Calculated properties

## NaBa3TaO6 [R-3c], substitutional Hf on the Ta site (HfTa), 1 in 4
DD-PBE0 results
calculated electronic gap between occupied and empty levels: 0.000 eV
total magnetization of the cell: 1 Bohr magnetons
largest local magnetic moment (spin contribution): 0.113 Bohr magnetons

## Sr3SiO [Pnma], P substituting for O, 25% P
HSE06 results
calculated electronic gap between occupied and empty levels: 0.000 eV

## Ga7AlAsSb7 [R3m]
LDA results
calculated electronic gap between occupied and empty levels: 0.000 eV

## In2Al4N5As [P3m1], neutral vacancy on the In sublattice (VIn) (site 1 of 2), 48-atom cell
r2SCAN+D4 results
remark: doubtful: the moment doesn't fit the electron count, so bands are partly filled on this k-mesh
calculated electronic gap between occupied and empty levels: 0.000 eV

## Ga6AlN3P4 [R3m], neutral Al-on-Ga antisite (site 2 of 6), 42-atom cell
HSEsol results
calculated electronic gap between occupied and empty levels: 0.000 eV

## Si2GeSn [R3m]
PBEsol results
calculated electronic gap between occupied and empty levels: 0.000 eV

## InGaAl5P7 [R3m], neutral vacancy on the Al sublattice (VAl) (site 2 of 5), 42-atom cell
HSE06 results
calculated electronic gap between occupied and empty levels: 0.000 eV

## ordered Sn0.25Si0.25Ge0.5 [P3m1], substitutional Bi on the Sn site (BiSn) (site 1 of 4), 1 in 12
HSE06 results
calculated electronic gap between occupied and empty levels: 0.000 eV

## Sr2CrNbO6 [C2/m], neutral vacancy on the O sublattice (VO) (5-fold site), 30-atom cell
r2SCAN results
remark: not the ground state
calculated electronic gap between occupied and empty levels: 0.000 eV

## CdHg3Se3Te [R3m], substitutional S on the Te site (STe), 1 in 4
HSE06 results
calculated electronic gap between occupied and empty levels: 0.199 eV

## bismuth germanate [I-43d], substitutional Ti on the Bi site (TiBi), 1 in 8
r2SCAN results
calculated electronic gap between occupied and empty levels: 1.045 eV

## In4GaBAs6 [P1], neutral Ga-on-In antisite (site 1 of 4), 36-atom cell
sX-LDA results
calculated electronic gap between occupied and empty levels: 0.057 eV

## In4Ga3P2As5 [R3m], neutral vacancy on the In sublattice (VIn) (site 2 of 4), 42-atom cell
mBEEF results
calculated electronic gap between occupied and empty levels: 0.000 eV

## RuCuAl [F-43m], substitutional Mo on the Ru site (MoRu), 12.5% Mo
PBEsol results
calculated electronic gap between occupied and empty levels: 0.000 eV

## wurtzite InAs [P63mc], Li substituting for In, 1 in 18
PBEsol results
calculated electronic gap between occupied and empty levels: 0.000 eV

## Cu2HgGeS3Se [Cm], substitutional Cd on the Hg site (CdHg), 1 in 4
SG4 results
calculated electronic gap between occupied and empty levels: 0.097 eV

## rhombohedral perovskite LAO, substitutional Er on the La site (ErLa), 1 in 8
HSE06 results
calculated electronic gap between occupied and empty levels: 5.050 eV
total magnetization of the cell: 3 Bohr magnetons
largest local magnetic moment (spin contribution): 2.973 Bohr magnetons

## KMgCuS2 [P2/c], neutral Cu vacancy, 40-atom cell
RS-DDH results
calculated electronic gap between occupied and empty levels: 2.391 eV
total magnetization of the cell: 1 Bohr magnetons
largest local magnetic moment (spin contribution): 0.289 Bohr magnetons

## NbOBrI2 [C2], substitutional Sn on the Nb site (SnNb), 16.7% Sn
HSE06+D3(BJ) results
calculated electronic gap between occupied and empty levels: 0.000 eV

## BaCuN [P42/mmc], neutral vacancy on the N sublattice (VN), 24-atom cell
HSE06 results
calculated electronic gap between occupied and empty levels: 0.000 eV

## ordered InAs0.4Sb0.6 [Cm], neutral O interstitial (O_i), 30-atom cell
r2SCAN+D3(BJ)-ATM results
calculated electronic gap between occupied and empty levels: 0.017 eV

## ordered HgS0.125Te0.875 [Fmm2], neutral vacancy on the Hg sublattice (VHg) (site 1 of 4), 32-atom cell
r2SCAN results
calculated electronic gap between occupied and empty levels: 0.000 eV

## gray selenium, substitutional Ag atom (AgSe), 5.56% Ag
HSE06+D3(BJ) results
remark: doubtful: a missing or small moment may come from starting with too little spin, or none
calculated electronic gap between occupied and empty levels: 0.000 eV

## CaB12Sn [Fm-3m], neutral Sn interstitial, 56-atom cell
mTASK results
calculated electronic gap between occupied and empty levels: 0.000 eV